Simulation summary

Task: estimate the transition-state theory on rev-vdW-DF2//r2SCAN+rVV10 (no better than guessing on published processes) result for the initial uptake of bis(acetylacetonato)dicarbonylruthenium with no inhibitor on bare Ru(0001) versus β-Si3N4(0001) with 6.0 OH and 6.0 NH per nm² (precursor at 10 Pa) (remark: this method missed its lab check on sticking probabilities; first steps on ideal surfaces, not a film's selectivity; the slab has a lower form; this approach missed its lab check on selectivity; uptake on Ru(0001) may be too high; uptake on hydroxylated Si3N4 may be too low).
Answer: log10 of the uptake rate on Ru(0001) over that on hydroxylated Si3N4 (150 °C) 12.4, log10 of the uptake rate on Ru(0001) over that on hydroxylated Si3N4 (250 °C) 11.3 and log10 of the uptake rate on Ru(0001) over that on hydroxylated Si3N4 (350 °C) 10.5